With r2SCAN, we obtain for In_Ta substitutional defect in amorphous Ni50Ta50 (mean value over the sites sampled) (remark: not checked against measurements; a learned potential made the glass; only 2 sites gave a value; sites were chosen for an easy hop of the host's atom) a binding energy of the solute–V_Ta pair at neighbouring sites (positive = bound) of 0.55 eV and a ΔE‡ for the hop into a neighboring Ta vacancy of 0.12 eV. With r2SCAN, we obtain for La on Ta's site in amorphous Ta39Al14N47 (mean over sites) (remark: not checked against measurements; a learned potential made the glass; only 2 sites gave a value; sites were chosen for an easy hop of the host's atom) a binding energy of the solute–V_Ta pair at neighbouring sites (positive = bound) of 0.50 eV and a vacancy-hop activation energy relative to Ta self-diffusion (migration barrier difference minus binding energy) of -0.75 eV. Calculations on B_Ta substitutional defect in amorphous Ta4N (mean value over the sites sampled) with PBEsol on r2SCAN geometries (remark: not checked against measurements; a learned potential made the glass; some hops differ from the host atom's; sites were chosen for an easy hop of the host's atom) yield a binding energy of the solute–V_Ta pair at neighbouring sites (positive = bound) of -0.63 eV and a vacancy-hop activation energy relative to Ta self-diffusion (migration barrier difference minus binding energy) of 0.89 eV. With PBEsol on r2SCAN geometries, we obtain for Nb on Ta's site in amorphous Ta50N32O18 (mean over sites) (remark: not checked against measurements; a learned potential made the glass; sites were chosen for an easy hop of the host's atom) a binding energy of the solute–V_Ta pair at neighbouring sites (positive = bound) of -0.09 eV, a ΔE‡ for the hop into a neighboring Ta vacancy of 1.39 eV and a vacancy-hop activation energy relative to Ta self-diffusion (migration barrier difference minus binding energy) of 0.04 eV. Calculations on Bi_Ta substitutional defect in amorphous TaB2 (mean value over the sites sampled) with PBEsol on r2SCAN geometries (remark: not checked against measurements; a learned potential made the glass; some hops differ from the host atom's; sites were chosen for an easy hop of the host's atom) yield a binding energy of the solute–V_Ta pair at neighbouring sites (positive = bound) of 0.75 eV. Calculations on P_Ta substitutional defect in amorphous TaC (mean value over the sites sampled) with PBEsol on r2SCAN geometries (remark: not checked against measurements; a learned potential made the glass; some hops differ from the host atom's; sites were chosen for an easy hop of the host's atom) yield a binding energy of the solute–V_Ta pair at neighbouring sites (positive = bound) of 0.66 eV and a vacancy-hop activation energy relative to Ta self-diffusion (migration barrier difference minus binding energy) of -1.50 eV. Calculations on P on Ta's site in amorphous Ta50Si20N30 (mean over sites) with PBEsol on r2SCAN geometries (remark: not checked against measurements; a learned potential made the glass; some hops don't start from their lowest state; some hops differ from the host atom's; only 2 sites gave a value; sites were chosen for an easy hop of the host's atom) yield a binding energy of the solute–V_Ta pair at neighbouring sites (positive = bound) of 0.13 eV and a vacancy-hop activation energy relative to Ta self-diffusion (migration barrier difference minus binding energy) of -1.72 eV. With RPBE on r2SCAN geometries, we obtain for Li_Ta substitutional defect in amorphous Ta75Si25 (mean value over the sites sampled) (remark: not checked against measurements; a learned potential made the glass; sites were chosen for an easy hop of the host's atom) a binding energy of the solute–V_Ta pair at neighbouring sites (positive = bound) of 0.18 eV, a ΔE‡ for the hop into a neighboring Ta vacancy of 0.17 eV and a vacancy-hop activation energy relative to Ta self-diffusion (migration barrier difference minus binding energy) of -0.48 eV.